## Y2CuAl3 (#8)
PBEsol results
bulk modulus: 83 GPa

## Ag2HgGeSe2Te2 (#42)
PBEsol results
bulk modulus: 50 GPa

## MnCo3Fe6Ni6 (#107)
MACE-MPA-0 (machine-learned potential) results
bulk modulus: 155 GPa

## NiPd5Fe2 (#139)
EAM (force field) results
bulk modulus: 184 GPa

## Cs2Ga2P2O (C2/m)
r2SCAN results
bulk modulus: 34 GPa

## Ca2Pd3Si (#166)
PBEsol results
bulk modulus: 108 GPa

## ordered Zn0.5Hg0.5GePAs (#1)
PBEsol results
bulk modulus: 72 GPa

## Cs3InF4 (R3m)
PET-MAD-S 1.6+D3(BJ) (machine-learned potential) results
bulk modulus: 23 GPa